DFT results

Q: What does DD-PBE0 on HSE06 geometries give for Rh_{i} in c-silicon (charge 0, spin 1/2, about C2v symmetry, nucleus: Si with 4 Si at 2.35 to 2.36 Å, 4.53 Å from the atom with the most spin, mean of 4 alike) (remark: sensitive to the k-mesh; the isotropic part lacks core polarization)?
A: The ²⁹Si isotropic hf coupling (Axx + Ayy + Azz)/3 is -13.5 MHz and the ²⁹Si anisotropic HFCC A_aniso (A∥ = A_iso + 2A_aniso) is -2.23 MHz.